Computed values

[r²SCAN+rVV10] Be-Ti co-doped wurtzite GaN with 8.33% Be and 8.33% Ti on the cation sites, stress-free, one quasi-random Ga40Be4Ti4N48 cell (remark: not checked against measurements): longitudinal sound velocity v33^D = 8.07 km/s
[r2SCAN] Zn-doped wurtzite Al0.67Sc0.33N with 6.25% cation substitution and compensating N vacancies on 2.08% of N sites, stress-free, one quasi-random Al29Sc16Zn3N47 cell: longitudinal sound velocity v33^D = 8.47 km/s
[LDA] wurtzite Al0.67Sc0.33N with 8.33% Y on the cation sublattice, (0001) film at -3% biaxial strain, one quasi-random Al28Sc16Y4N48 cell (remark: not checked against measurements): longitudinal sound velocity v33^D = 8.57 km/s
[r²SCAN+rVV10] oxygen-doped wurtzite AlN (12.5% of the anion sites) with 4.17% compensating cation vacancies, stress-free, Al46N42O6 cell: longitudinal sound velocity v33^D = 10.77 km/s
[r2SCAN] Ca-Zr co-doped wurtzite AlN with 16.7% Ca and 16.7% Zr on the cation sites, (0001) film at 0% biaxial strain, one quasi-random Al32Ca8Zr8N48 cell (remark: not checked against measurements): longitudinal sound velocity v33^D = 8.15 km/s
[PBEsol] wurtzite-type ZnS, stress-free (remark: not checked against measurements): longitudinal sound velocity v33^D = 5.98 km/s
[LDA] wurtzite Al0.83Sc0.17N with 8.33% Gd on the cation sublattice, stress-free, one quasi-random Al36Sc8Gd4N48 cell: longitudinal sound velocity v33^D = 8.41 km/s
[PBEsol] Mg-Hf co-doped wurtzite AlN with 8.33% Mg and 8.33% Hf on the cation sites, (0001) film at +2% biaxial strain, one quasi-random Al40Mg4Hf4N48 cell (remark: not checked against measurements): longitudinal sound velocity v33^D = 8.42 km/s